Simulation summary

Within DFT-LDA, trigonal HfSi5C3Ge3 [P3m1] is found to have an electronic density of states near the Fermi level (within about 0.4 eV) of 0.290 states/eV per atom.
monoclinic Pt2Ni2GeSi [Cm] was studied in DFT-LDA (remark: doubtful: it includes the strain energy of another functional's geometry), where its heat of formation equals -0.47 eV/atom.
hexagonal Mg2Bi [P-6m2] was studied in GGA-PBE, where its heat of formation equals -0.01 eV/atom.
Within DFT-LDA, ZnGe2SnO5 [P3m1] (remark: doubtful: it includes the strain energy of another functional's geometry) is found to have a heat of formation of -1.42 eV/atom.
Within GGA-PBEsol, orthorhombic VNbO4 [Cmmm] (uniaxial [100] strain of -2%) is found to have a calculated band-gap energy of 0.00 eV.
Within DFT-LDA, monoclinic Ag3In3SnSb [Pm] ((010) in-plane biaxial strain of -1.2%) is found to have a volume per atom of 22.4 Å3/atom.
rhombohedral ReCl6 [R-3] was studied in WC, where its magnetization M equals 0.14 μB/atom.
Within SCAN, cubic CsPbCl3 is found to have a VRH Poisson's ratio of 0.319, a v_L (polycrystal) of 3.177 km s⁻¹, a polycrystalline shear wave velocity of 1.637 km s⁻¹ and a Debye temperature from elastic wave velocities of 165.6 K. In the lab, it shows a Poisson's ratio of 0.373 (cubic perovskite, single crystal, 323 K, isotropic Hill average from single-crystal elastic constants, ultrasonic pulse), a longitudinal speed of sound of 2.594 km/s (cubic perovskite, 323 K, isotropic Hill average from single-crystal constants, pulse ultrasonic elastic constants), a transverse speed of sound of 1.166 km/s (cubic perovskite, single crystal, 323 K, isotropic Hill average from single-crystal elastic constants, ultrasonic pulse) and a Debye temperature of 119 K (cubic perovskite, single crystal, 323 K, from elastic constants, isotropic Hill average from single-crystal elastic constants, ultrasonic pulse).
NaAg3Cl4 [P-43m] was studied in PET-OMat-S (machine-learned potential), where its G_H equals 3.46 GPa, its E_Hill equals 9.94 GPa, its single-crystal elastic constant C11 equals 28.31 GPa, its single-crystal elastic constant C12 equals 24.74 GPa and its single-crystal elastic constant C44 equals 5.38 GPa.
Within GLLB-SC, HPbOCl [Pnma] is found to have a calculated E_g^dir of 5.711 eV.
Within PET-OMat-S (machine-learned potential), SnSi7 [R3] (at 1.5 GPa) (remark: without LO-TO splitting) is found to have a highest phonon wavenumber at q = 0 (without LO–TO splitting) of 471 cm⁻¹.
Within MACE-MPA-0+D3(BJ) (machine-learned potential), monoclinic Sn2CSiO8 [C2] (remark: doubtful: it relaxed to a cell whose proportions differ from the given one's by over 8%; without LO-TO splitting) is found to have a highest phonon wavenumber at q = 0 (without LO–TO splitting) of 1004 cm⁻¹.